Calculated properties

With DFT (PBEsol), we obtain for Mg5B3O9F [Cm] an E_f of -2.79 eV per atom.